Crystal, Space group, System, Theory, Remark, Result
intermetallic Al2Ti, Cmmm, "C-vacancy pair (C_{i}–v_{Ti}), with b the longer of the a and b axes", RPBE, not checked against measurements, "formation energy relative to that of C's most stable site (extreme Al-rich limit, where a native defect costs no energy) 0.44 eV; formation energy relative to that of C's most stable site (extreme Ti-rich limit, where a native defect costs no energy) 1.84 eV; formation energy relative to that of C's most stable site (chemical potentials midway between their two extremes) 1.14 eV"
titanium disilicide, Cmcm, C interstitial (C_{i}), PBEsol, not checked against measurements, "formation energy relative to that of C's most stable site (extreme Si-rich limit, where a native defect costs no energy) 0.54 eV"
diplatinum silicide, I4/mmm, rearranged defect that began as C on Pt's site, RPBE, not checked against measurements; a host atom left its site as it relaxed, "formation energy relative to that of C's most stable site (extreme Pt-rich limit, where a native defect costs no energy) 1.45 eV; formation energy relative to that of C's most stable site (extreme Si-rich limit, where a native defect costs no energy) 0.00 eV; formation energy relative to that of C's most stable site (chemical potentials midway between their two extremes) 0.00 eV"